Interstitial P in bixbyite In2O3 (Ia-3) (charge +5) was studied in DFT (r2SCAN) (remark: rough, as an atom is too loosely held to be harmonic), where its P–O stretching force constant for the nearest O atom equals 33.1 eV/Å², its radial P–O force constant kr (2nd closest neighbouring O atom) equals 30.1 eV/Å² and its radial force constant per pair for the 3rd to 4th shortest P–O distances equals 28.0 eV/Å².